Calculated properties

BaCd5 (P6/mmm), in the BaAg5 lattice | HSE06 hybrid DFT (remark: doubtful) | density of states within about 0.2 eV of the Fermi level 0.349 states/eV per atom
ordered Hf0.5Ti0.5N (P-3m1) | HSE06 hybrid DFT | density of states within about 0.2 eV of the Fermi level 0.268 states/eV per atom
Cu3AsSe4 (P-43m), at 1 GPa | DFT (PBEsol) | density of states within about 0.2 eV of the Fermi level 0.394 states/eV per atom
AuNiIn (F-43m), in the AuAgIn lattice | BEEF-vdW | density of states within about 0.2 eV of the Fermi level 0.894 states/eV per atom | mean Fermi velocity 4.520 10⁵ m/s | largest spin moment on one atom 0.000 μB
MgIrAgIn (F-43m) | SCAN | density of states within about 0.2 eV of the Fermi level 0.361 states/eV per atom | mean Fermi velocity 8.516 10⁵ m/s
Ca2Rh3Ni (R-3m) | r2SCAN meta-GGA | density of states within about 0.2 eV of the Fermi level 0.817 states/eV per atom
VPdNi (P-6m2) | vdW-DF | density of states within about 0.2 eV of the Fermi level 0.884 states/eV per atom | mean Fermi velocity 3.498 10⁵ m/s
TiPS (P4/nmm) | HISS | density of states within about 0.2 eV of the Fermi level 0.301 states/eV per atom
Sr3MgN (Pm-3m) | DFT (PBEsol) | density of states within about 0.2 eV of the Fermi level 0.761 states/eV per atom | shear modulus (Hill average) 23.49 GPa | Young's modulus (Hill average) 57.76 GPa | elastic constant C11 65.55 GPa | elastic constant C12 20.61 GPa | elastic constant C44 24.20 GPa
VMoNbC3 (Imm2) | DFT (PBEsol) | density of states within about 0.2 eV of the Fermi level 0.527 states/eV per atom | shear modulus (Hill average) 201.0 GPa | Young's modulus (Hill average) 501.8 GPa | Drude plasma energy (mean over directions) 6.005 eV | resistivity times mean free path, ρλ (mean over directions) 7.208 10⁻¹⁶ Ω m² | Poisson's ratio (Hill average) 0.248
AuIn3 (Pmm2) | SCAN+rVV10 | density of states within about 0.2 eV of the Fermi level 0.405 states/eV per atom | mean Fermi velocity 13.00 10⁵ m/s
Sr2RuAgSi2 (P-4m2) | WC | density of states within about 0.2 eV of the Fermi level 0.526 states/eV per atom
ScTi3 (Cmcm) | DFT-LDA | density of states within about 0.2 eV of the Fermi level 0.943 states/eV per atom
LaAuGa2 (R-3m), ε_biax = +3% in the (0001) plane | r2SCAN+SOC | density of states within about 0.2 eV of the Fermi level 0.403 states/eV per atom | mean Fermi velocity 5.849 10⁵ m/s | energy relative to the unstrained cell 19.50 meV/atom | mean in-plane stress, positive in tension 4.680 GPa
CaAlLaGa (F-43m), in the CaMgLaGa lattice | r2SCAN meta-GGA | density of states within about 0.2 eV of the Fermi level 0.664 states/eV per atom | mean Fermi velocity 5.209 10⁵ m/s | Drude plasma energy (mean over directions) 4.500 eV | resistivity times mean free path, ρλ (mean over directions) 15.17 10⁻¹⁶ Ω m²
Hf3NbC2N2 (P-6m2) | r2SCAN+rVV10 | density of states within about 0.2 eV of the Fermi level 0.225 states/eV per atom
La2Co2GeSi (P4mm) | r2SCAN+rVV10 | density of states within about 0.2 eV of the Fermi level 0.618 states/eV per atom | spin polarisation near the Fermi level -4.29 % | largest spin moment on one atom 0.735 μB
AuZnIn2 (P6_3/mmc) | r2SCAN meta-GGA | density of states within about 0.2 eV of the Fermi level 0.329 states/eV per atom
IrPt (Pm-3m) | HSE06 hybrid DFT | density of states within about 0.2 eV of the Fermi level 1.046 states/eV per atom | mean Fermi velocity 4.794 10⁵ m/s
Zr3PtPd2Al3 (P-62m) | r2SCAN-L | density of states within about 0.2 eV of the Fermi level 0.697 states/eV per atom
TaTiSi (I4/mmm), in the ZrTiSi lattice | LDA (VWN) | density of states within about 0.2 eV of the Fermi level 0.712 states/eV per atom
WTiSiGe3 (C2) | HSE06 hybrid DFT | density of states within about 0.2 eV of the Fermi level 0.230 states/eV per atom
Ta3Pb (P4/mmm) | DFT (PBEsol) | density of states within about 0.2 eV of the Fermi level 0.563 states/eV per atom | mean Fermi velocity 4.122 10⁵ m/s
Au7Ga (Fm-3m) | HSE06 hybrid DFT | density of states within about 0.2 eV of the Fermi level 0.229 states/eV per atom